Computed values

An ordered monolayer of the alcohol C4H10O (R-OH → RO* + ½ H2, R = butyl) on bare Co(0001) surface (3.81 molecules per nm², 1 per cell) was studied in rev-vdW-DF2 (remark: not checked against measurements), where its ΔE_rxn per molecule (vs uncoated surface + gas, negative if favourable) equals -1.11 eV, its ΔE_rxn per unit area (vs uncoated surface + gas, negative if exothermic) equals -4.2 eV/nm² and its work function of the surface without the monolayer equals 5.23 eV.

the tetragonal P42/nmc phase of ZrO2 with Al (6.25% of cation sites) and Ge (3.12% of cation sites), charge-balanced by vacancies on 1.56% of the O sublattice (stress-free, one quasi-random Zr29Al2GeO63 cell) was studied in r2SCAN+rVV10 (remark: not checked against measurements; the tetragonal cell is distorted, and is tetragonal only on average), where its bulk modulus (Voigt–Reuss–Hill average) equals 165 GPa and its G_VRH equals 46 GPa.

the reaction Al(N(CH3)2)(C2H5)2* → Al(N(CH3)2)(C2H5)* + C2H5* on Al/Sc-terminated Al3Sc(111) was studied in r2SCAN+rVV10//rev-vdW-DF2 (remark: the same calculation in rev-vdW-DF2 missed its lab check), where its E_a from the adsorbed reactant equals 0.50 eV and its E_TS relative to the gas-phase reactant equals -1.47 eV.

Within LC-ωPBE-D3(BJ)/SMD//B3LYP-D4, HF-induced Si–C bond rupture in Si(OH)3-CH2SiH3 (a molecular model of SiC or SiCO) in aqueous media (1 further explicit water, etchant at 1 mol/L, dissociative path) (remark: this method missed its lab check; the change with temperature is unreliable) is found to have a log10 of the reaction rate per bond in 1/s from the Eyring equation at 80 °C with 1 M etchant of -12.8.

Within LAK on r2SCAN geometries, an O atom (bonded to 3 In at 2.07 to 2.18 Å) in amorphous phase of InGaZnO4 (3 K/ps quench) (defect-free, quenched sample 2) (remark: such values missed their lab check; a learned potential made the glass) is found to have an electric quadrupole coupling constant C_Q of the O-17 nucleus of 4.76 MHz.

A Ga atom (bonded to 4 O; 3.21 Å from the defect) at an O vacancy holding one H (charge +1; as H on metal; the missing O was bonded to 1 Ga and 2 Zn; nearest metals Zn at 1.7 Å, Zn at 1.8 Å, Ga at 2.6 Å, Zn at 3.1 Å and Ga at 3.2 Å) in amorphous mixed oxide of indium, gallium and zinc in the atomic proportions 1:1:2 was studied in DFT-r2SCAN (remark: such values missed their lab check; a learned potential made the glass), where its ⁷¹Ga quadrupole coupling constant (C_Q) equals 13.8 MHz and its electric field gradient asymmetry parameter equals 0.72.

The reaction [C4H10O3P]* + Ru(tmm)(CO)3 → [C4H10O3P]Ru(tmm)(CO)2* + CO (Ru(tmm)(CO)3 = tricarbonyl(trimethylenemethane)ruthenium) at a full inhibitor layer of butylphosphonic acid (bound by BuPO3H2 + OH* → PC4H10O3* + H2O; 1.4 per nm²) on amorphous WO3 slab with a surface OH density of 4.1 per nm², modeling the native oxide on tungsten (1.46 nm² cell, gas at 10 Pa) was studied in transition-state theory on r2SCAN+rVV10 (remark: not checked against measurements; a structure isn't fully relaxed; from a constrained structure, not a true saddle; its electronic state is in doubt; may be too low, as electrons probably enter the slab's coarsely sampled conduction band; one patch of a glass that a learned potential made; with estimated vibrations), where its log10 of the net rate per site in s⁻¹ at 150 °C, for this reaction in the absence of competing ones equals -18.3, its log10 of the net rate per site in s⁻¹ at 250 °C, for this reaction in the absence of competing ones equals -15.0 and its log10 of the net rate per site in s⁻¹ at 350 °C, for this reaction in the absence of competing ones equals -12.7.

a substitutional nitrogen impurity (N_O) in amorphous In-Ga-Zn-O of composition In:Ga:Zn = 2:1:2 (at an O site originally bonded to Zn at 1.98 Å, In at 2.08 Å, In at 2.09 Å) was studied in DFT-HSE06 (remark: a learned potential made the glass; not checked against measurements, and a related check on crystals missed; one site in one model), where its (1−/1+) CTL above the VBM equals 1.52 eV.

dissociation of adsorbed OSiO into SiO* and O* on Si-terminated NiSi2(111) was studied in harmonic transition-state theory on r2SCAN+rVV10//rev-vdW-DF2 (remark: the same calculation in rev-vdW-DF2 missed its lab check on barriers), where its log10 of the rate constant of the forward reaction in s⁻¹ at 200 °C equals -10.1, its log10 of the rate constant of the forward reaction in s⁻¹ at 300 °C equals -5.9, its log10 of the rate constant of the forward reaction in s⁻¹ at 400 °C equals -2.9 and its log10 k_b (s⁻¹ per site, unit coverages) at 300 °C equals 7.3.

the reaction Al(C2H5)(Cp)* → Al(C2H5)* + (Cp)* on Al-terminated θ-CuAl2(001) was studied in r2SCAN+rVV10//rev-vdW-DF2 (remark: this method puts whole depositions too far uphill; a bond is so stretched that an adsorbate may be little more than its pieces), where its reaction energy relative to isolated adsorbed species, without coadsorbate interactions equals -0.19 eV.

the gas-phase dissociative electron attachment e⁻ + HNO3 → NO2 + OH⁻ (parent molecule: nitric acid) was studied in ωB97M-V//ωB97X-D3(BJ) (remark: not checked against measurements), where its thermochemical threshold at 0 K equals 0.40 eV.

the gas-phase dissociative ionization e⁻ + LaCl2(NHMe) → LaCl2⁺ + NHMe + 2 e⁻ was studied in B2GP-PLYP-D3(BJ)//ωB97X-D3(BJ) (remark: not checked against measurements), where its thermochemical threshold at 0 K equals 9.84 eV.

Within rev-vdW-DF2, the reaction Mo((CH3)3CN)2(N(CH3)2)2* → Mo((CH3)3CN)2(CH3NCH2)(N(CH3)2)* + H* on Mo(110) precovered with 1.7 N(CH3)2 per nm² (1.75 nm² cell) (remark: this method missed its lab check on clean surfaces' barriers) is found to have an E_a from the adsorbed reactant of 0.49 eV, an E_TS relative to the gas-phase reactant of -3.59 eV and a transition-state energy relative to that on the clean surface, both referenced to the gas phase of 0.67 eV.

Within DFT-HSE06, the H interstitial (H(i)) in sinoite (disilicon dinitride oxide) (charge 0, spin 1/2, about Cs symmetry, nucleus: Si with 1 O at 1.62 Å and 3 N at 1.72 to 1.73 Å, 2.87 Å from the atom with the most spin, mean of 2 alike) (remark: this charge is never the stable one; the isotropic part lacks core polarization) is found to have a ²⁹Si a_iso of -1.31 MHz and an anisotropic part b of the silicon-29 hyperfine interaction (where A∥ = a + 2b) of -0.53 MHz.

Within r2SCAN+rVV10 with PBEsol's Born charges and ε∞, SrTiO3 perovskite (2 In_Ti + 1 O vacancy per 4 f.u.) (lowest arrangement found, stress-free, space group Cm, pseudocubic axes a ≤ b ≤ c, single domain at 0 K and fixed strain) (remark: this method missed its lab check; omits the quantum motion that keeps real SrTiO3 non-polar) is found to have a ΔD/(ε_0 ΔE) along a between E = ±1 MV/cm of 26.3, a change in a-axis polarization from 0 to 1 MV/cm of 2.24 μC cm⁻² and an energy-storage density W at E = 1 MV/cm (E ∥ a) of 1.13 J/cm³.

Within transition-state theory on CCSD(T)//PBE0-D3(BJ), the gas-phase reaction SnH3(SH) → SnH2 + H2S (remark: not checked against measurements) is found to have a log10 k∞ (s⁻¹) at 200 °C of -6.8, a log10 k∞ (s⁻¹) at 300 °C of -3.2 and a log10 k∞ (s⁻¹) at 400 °C of -0.7.

Within scalar-relativistic r2SCAN, an isolated pair of neutral Ar and Tl atoms (lowest electronic state found, relative to the separate atoms) (remark: not checked against measurements; lacks spin-orbit coupling, which matters here) is found to have a two-body interaction energy at 1 Å separation of 172.7 eV, a two-body interaction energy at 1.1 Å separation of 115.8 eV, a two-body interaction energy at 1.2 Å separation of 79.04 eV, a two-body interaction energy at 1.3 Å separation of 54.50 eV, a two-body interaction energy at 1.4 Å separation of 37.83 eV and a two-body interaction energy at 1.5 Å separation of 26.39 eV.

Within r2SCAN+rVV10, the reaction Al* + F* + Hacac(g) → Al(acac)* + HF(g) at a top Al atom (originally bonded to 5 F) on α-phase AlF3(11-20) (1.39 nm² cell) (remark: not checked against measurements) is found to have a reaction energy of the ligand uptake step of -1.51 eV.

Within ωB97M-V//ωB97X-D3(BJ), non-resonant production of the Fe⁺/Br⁻ ion pair by electron impact on gaseous FeBr (remark: not checked against measurements; a ground state's spin is unsure) is found to have a thermochemical threshold at 0 K of 7.49 eV.

Within r2SCAN ΔSCF on r2SCAN+rVV10 geometries, an O atom (in O2S; bonded to S, and to Si of the surface) of reacted SO2 (inserted into a surface Si-Si bond) on Si(100)-(2×1) with the dangling bond of every dimer atom saturated by one H (coverage 0.85 per nm²) (remark: its lab check passed, but had no case like this; other products may be lower) is found to have an O 1s binding energy (referenced to the vacuum level of the adsorbate-free surface, calibrated to one measured line) of 536.33 eV.

the gas-phase reaction Zn(NEt2)2 → Zn(NEt2) + NEt2 was studied in ωB97M-V//PBE0-D3(BJ) (remark: not checked against measurements), where its bond strength as the dissociation enthalpy at T = 298 K equals 305.0 kJ/mol, its Δ_rG (298 K, 1 bar) equals 245 kJ/mol, its Δ_rG (500 K, 1 bar) equals 202 kJ/mol and its Δ_rG (700 K, 1 bar) equals 159 kJ/mol.

Within DFT-HSE06, the N_O substitution in the TiN(001)/amorphous HfO2/TiN(001) sandwich containing 5.2 extra O per nm² (9.5 Å from the electrode's outer plane at interface 1, in the amorphous HfO2, at a site bonded to 4 Hf, 8.6×10¹³ per cm²) (remark: one site in one model; includes a wider rearrangement of the stack; not checked against measurements) is found to have a defect formation energy at the electrode Fermi level, referenced to N2 and O2 molecules of 4.42 eV.

A surface Si atom (bonded to 3 Co and Si, and to F of the adsorbate; level with the adsorbate-free surface's top heavy atom) beside reacted MoF6 (split into F4Mo (on Co and Si) and 2 × F (on Si)) on clean CoSi2(111) surface with Si–Co–Si trilayer termination (coverage 0.91 per nm²) was studied in PBEsol ΔSCF on r2SCAN+rVV10 geometries (remark: its lab check passed, but had no case like this; other products may be lower), where its binding energy E_b of the silicon 2p3/2 level with respect to the Fermi energy after calibration to one experimental line equals 100.09 eV and its Si 2p3/2 binding energy shift relative to the substrate peak equals 0.51 eV.

the 4-cation-layer rutile (P42/mnm) GeO2(101) slab in vacuum (bare) was studied in r2SCAN+rVV10 (remark: not checked against measurements), where its average Bader charge on the cations of cation plane 1, counting inwards from the surface (mean of the two sides) equals 2.45 e and its average Bader charge on the cations of cation plane 2, counting inwards from the surface (mean of the two sides) equals 2.58 e.